Computed values

ordered Cd₀.₆₂₅Mg₀.₃₇₅Se₀.₅Te₀.₅ (No. 160) / DFT (PBEsol) / hole mass (harmonic mean over directions) 0.290 m_e